With DFT (PBE), we obtain for In4Al2P3As3 in Pmm2 (-3% biaxial strain in the (001) plane, other dimensions held) a strain energy of 21.21 meV per atom and a direction-averaged in-plane stress σ_ip (positive for tension) of -4.671 GPa. With PET-OMAD-S (machine-learned potential), we obtain for CdHgS2 in R3m (+2.4% biaxial strain in the (0001) plane, other dimensions held) a strain energy of 11.52 meV per atom and a direction-averaged in-plane stress σ_ip (positive for tension) of 2.926 GPa. With DFT (PBE), we obtain for InGaAlP3 in P3m1 (+2% biaxial strain in the (10-10) plane) a strain energy of 7.818 meV per atom and a direction-averaged in-plane stress σ_ip (positive for tension) of 2.744 GPa. Calculations on rock salt AgCl (under uniaxial strain of +0.75% in the [110] direction) with PBEsol+D3 yield a strain energy of 0.044 meV per atom and an axial stress under uniaxial loading (tensile positive) of 0.166 GPa. With r²SCAN+D3(BJ), we obtain for monoclinic Sn₂S₃Se in Cm, No. 8 ((100) biaxial strain, ε_∥ = +1.5%, ε_⊥ = 0) a strain energy of 5.227 meV per atom and a direction-averaged in-plane stress σ_ip (positive for tension) of 2.264 GPa. Calculations on tetragonal ThSbTe in P4/nmm, No. 129 ((100)-plane biaxial strain: -1%) with DFT (PBEsol) yield a strain energy of 1.493 meV per atom and a direction-averaged in-plane stress σ_ip (positive for tension) of -0.907 GPa. With MACE-MPA-0 (machine-learned potential), we obtain for tetragonal MnCaSi in P4/nmm, No. 129 (under uniaxial strain of +0.75% in the [001] direction) (remark: doubtful: it relaxed to a cell whose proportions differ from the given one's by over 8%) a strain energy of 0.057 meV per atom and an axial stress under uniaxial loading (tensile positive) of 0.126 GPa. With DFT-LDA, we obtain for hexagonal MgS in P6₃mc, No. 186 ((0001)-plane biaxial strain: -2%) a strain energy of 5.490 meV per atom and a direction-averaged in-plane stress σ_ip (positive for tension) of -1.997 GPa. Calculations on TiMoS3 in P21/m (-0.75% biaxial strain in the (001) plane) with MACE-MPA-0 (machine-learned potential) yield a strain energy of 1.090 meV per atom and a direction-averaged in-plane stress σ_ip (positive for tension) of -1.379 GPa. With PET-OMat-S (machine-learned potential), we obtain for rhombohedral ZnHgS₂ in R3m, No. 160 ((0001)-plane biaxial strain: +3%) a strain energy of 13.20 meV per atom and a direction-averaged in-plane stress σ_ip (positive for tension) of 2.859 GPa. With PET-MAD-S 1.6 (machine-learned potential), we obtain for rhombohedral AlGa₂InSe₆ in R3, No. 146 (under uniaxial strain of -2% in the [0001] direction) a strain energy of 2.737 meV per atom and an axial stress under uniaxial loading (tensile positive) of -1.925 GPa. Calculations on In6AsSb5 in P3m1 (+1% biaxial strain in the (0001) plane) with PBEsol+D3(BJ) yield a strain energy of 1.865 meV per atom and a direction-averaged in-plane stress σ_ip (positive for tension) of 0.853 GPa. Calculations on rhombohedral AlFe₂BiO₆ in R3, No. 146 (shear strain of +3.6% between the [11̄00] and [0001] directions) with MACE-MPA-0 (machine-learned potential) yield a strain energy of 2.520 meV per atom and a shear component of the stress tensor of 1.929 GPa. Calculations on CaCo2O4 in Pnma (+1% uniaxial strain along [100]) with DFT (PBEsol) yield a strain energy of 0.723 meV per atom and an axial stress under uniaxial loading (tensile positive) of 2.707 GPa. With PET-OMat-S (machine-learned potential), we obtain for a free-standing 2D crystal of PbSeO₃ (both in-plane lattice constants changed by +1.5%) a strain energy of 1.384 meV per atom and a mean normal membrane stress (tension positive) of 0.344 N/m. With PBE+D3(BJ), we obtain for WMoS3Se in P3m1 (-4.5% uniaxial strain along [0001]) a strain energy of 10.32 meV per atom and an axial stress under uniaxial loading (tensile positive) of -4.429 GPa. With DFT (PBEsol), we obtain for α-Sn₂P₂O₇ ((001)-plane biaxial strain: -1.5%) a strain energy of 2.386 meV per atom and a direction-averaged in-plane stress σ_ip (positive for tension) of -1.325 GPa. Calculations on monoclinic In₆P₄SbAs in C2, No. 5 (shear strain of +1.8% between the [100] and [010] directions) with DFT (PBE) yield a strain energy of 0.914 meV per atom and a shear component of the stress tensor of 0.608 GPa. Calculations on Mg3P2 in P-3m1 (+1% biaxial strain in the (0001) plane) with DFT (PBEsol) yield a strain energy of 1.770 meV per atom and a direction-averaged in-plane stress σ_ip (positive for tension) of 1.458 GPa. With GFN1-xTB (tight binding), we obtain for Ga2PAs in Cm (-3% biaxial strain in the (100) plane) a strain energy of 17.21 meV per atom and a direction-averaged in-plane stress σ_ip (positive for tension) of -4.064 GPa. Calculations on cubic Laves phase PbAu₂ ((001)-plane biaxial strain: -0.8%) with r2SCAN meta-GGA (remark: doubtful: the k-mesh, or the interpolation on it, may be too coarse) yield a strain energy of 1.037 meV per atom and a direction-averaged in-plane stress σ_ip (positive for tension) of -0.954 GPa. Calculations on Sn2Ge5Si in I-42m (+2% biaxial strain in the (001) plane) with GFN1-xTB (tight binding) yield a strain energy of 5.339 meV per atom and a direction-averaged in-plane stress σ_ip (positive for tension) of 1.659 GPa. With WC, we obtain for zinc-blende GaAs in F-43m (-3% uniaxial strain along [001]) a strain energy of 4.910 meV per atom and an axial stress under uniaxial loading (tensile positive) of -2.200 GPa. With DFT (PBE), we obtain for MnP-type NiGe ((010)-plane biaxial strain: -0.8%) (remark: doubtful) a strain energy of 1.033 meV per atom. Calculations on rhombohedral Bi₃SbTe₆ in R3m, No. 160 ((0001)-plane biaxial strain: -1.5%) with DFT-LDA yield a strain energy of 3.264 meV per atom and a direction-averaged in-plane stress σ_ip (positive for tension) of -1.103 GPa. With DFT-LDA, we obtain for TiSi3C4 in P3m1 (-3% uniaxial strain along [11-20]) a strain energy of 12.33 meV per atom and an axial stress under uniaxial loading (tensile positive) of -12.36 GPa. Calculations on monoclinic NbTa₂TiC₄ in Cm, No. 8 ((010)-plane biaxial strain: -3%) with SevenNet-l3i5 (machine-learned potential) yield a strain energy of 38.09 meV per atom and a direction-averaged in-plane stress σ_ip (positive for tension) of -19.28 GPa. Calculations on Cs2PbGeI6 in Fm-3m (+2% biaxial strain in the (001) plane) with PET-OMat-S (machine-learned potential) yield a strain energy of 4.586 meV per atom and a direction-averaged in-plane stress σ_ip (positive for tension) of 0.729 GPa. With DFT (PBEsol), we obtain for trigonal AgPtRu₂ in P3m1, No. 156 ((0001)-plane biaxial strain: +1.5%) (remark: doubtful) a strain energy of 9.813 meV per atom. With PET-OMat-S+D3(BJ) (machine-learned potential), we obtain for wurtzite AlN in P63mc (+3.6% uniaxial strain along [11-20], other dimensions held) a strain energy of 15.38 meV per atom and an axial stress under uniaxial loading (tensile positive) of 12.70 GPa. Calculations on TiO2 in Fd-3m (-0.8% uniaxial strain along [001]) with Buckingham (force field) yield a strain energy of 0.076 meV per atom and an axial stress under uniaxial loading (tensile positive) of -0.118 GPa. With EAM (force field), we obtain for hexagonal Co₆MoTa in P6̄m2, No. 187 ((0001)-plane biaxial strain: -2.25%) a strain energy of 15.03 meV per atom and a direction-averaged in-plane stress σ_ip (positive for tension) of -9.345 GPa.